{"compound": "Ca3Mg4Au4", "space_group": "Immm", "method": "r2SCAN", "unscreened Drude plasma energy [eV]": 4.04, "lowest of the three principal unscreened plasma energies [eV]": 3.35, "lowest volume plasmon energy E_p [eV]": 9.31, "localised surface plasmon Q factor (−ε_1/ε_2) for 633 nm light": 1.5, "fraction of incident sunlight absorbed by an opaque specimen [%]": 25, "luminous transmittance of a 10 nm thick film [%]": 39}
{"compound": "Nb6MoRu", "space_group": "I4/mmm", "method": "r2SCAN", "V/N [Å3/atom]": 17.1}
{"compound": "Tl3KRb4Br8", "space_group": "R-3m, #166", "method": "r2SCAN+rVV10", "effective mass of electrons in the (001) plane [mₑ]": 0.44, "electron mass parallel to the c-axis [mₑ]": 0.88}
{"compound": "NbTiBiO6", "space_group": "P-31c, #163", "method": "r2SCAN shifted to the HSE06 gap + SOC", "computed absorption edge offset above E_g [eV]": 0.37, "direct absorption onset at α = 10 μm⁻¹ [eV]": 3.76, "direct contribution to the absorption coefficient at 589 nm [per μm]": 0.00, "ideal PCE at 0.5 μm absorber thickness (direct transitions only) [%]": 6.0}
{"compound": "Sn3Hf2Sc4N3", "space_group": "C2/c, #15", "method": "r2SCAN", "EFG V_zz (Hf) [×10²¹ V/m²]": 8.15, "η of the EFG at Hf": 0.18, "Hf quadrupolar coupling constant C_Q (absolute value) [MHz]": 664, "highest Hf NQR frequency [MHz]": 142}
{"compound": "RhMnNb6", "space_group": "Pm-3, #200", "method": "r2SCAN", "mean Bader effective charge Q_B of Nb [e]": 0.40, "mean Bader effective charge Q_B of Mn [e]": -0.58, "mean Bader effective charge Q_B of Rh [e]": -1.81}
{"compound": "Pt4CuSe8", "space_group": "F-43m, #216", "method": "r2SCAN", "spectral reflectance R(λ) at 450 nm [%]": 49, "spectral reflectance R(λ) at 550 nm [%]": 46, "spectral reflectance R(λ) at 633 nm [%]": 42, "spectral reflectance R(λ) at 650 nm [%]": 42}
{"compound": "Ba5LaPt4", "space_group": "C2/m", "method": "r2SCAN", "absorption cross section per unit volume of a small sphere in water from 400 to 700 nm [μm²/μm³]": 21, "absorption cross section per unit volume of a small sphere in water from 700 to 1350 nm [μm²/μm³]": 11}